[r²SCAN] Sc5ZrRu6 (Immm, no. 71), (001) surface, film thickness 13.5 Å: mean distance to the nearest neighbour = 2.727 Å, distance between the film's outermost nuclei = 11.30 Å, shortest distance between two atoms = 2.702 Å
[PBEsol] USeTe (Pnma, no. 62), (110) surface, film thickness 7.3 Å: mean distance to the nearest neighbour = 2.850 Å, distance between the film's outermost nuclei = 7.433 Å, shortest distance between two atoms = 2.702 Å
[r²SCAN] La3NiSi3 (Imm2, no. 44), (010) surface, film thickness 4.3 Å: mean distance to the nearest neighbour = 2.616 Å, distance between the film's outermost nuclei = 3.513 Å, shortest distance between two atoms = 2.354 Å
[PBEsol] MnFe8 (I4/mmm, no. 139), (100) surface, film thickness 8.4 Å: mean distance to the nearest neighbour = 2.378 Å, distance between the film's outermost nuclei = 6.912 Å, shortest distance between two atoms = 2.353 Å
[r²SCAN] MgHfCuZn (F-43m, no. 216), (110) surface, film thickness 6.7 Å: mean distance to the nearest neighbour = 2.691 Å, distance between the film's outermost nuclei = 4.810 Å, shortest distance between two atoms = 2.586 Å
[r²SCAN] ScTi2N2 (Immm, no. 71), (010) surface, film thickness 10.3 Å: mean distance to the nearest neighbour = 2.072 Å, distance between the film's outermost nuclei = 8.406 Å, shortest distance between two atoms = 1.988 Å
[r²SCAN] RhPt8Al2 (C2/m, no. 12), (001) surface, film thickness 17.7 Å: mean distance to the nearest neighbour = 2.611 Å, distance between the film's outermost nuclei = 16.98 Å, shortest distance between two atoms = 2.505 Å
[r²SCAN] L12 TaRh3 (Pm-3m, no. 221), (111) surface, film thickness 11.1 Å: mean distance to the nearest neighbour = 2.639 Å, distance between the film's outermost nuclei = 8.841 Å, shortest distance between two atoms = 2.615 Å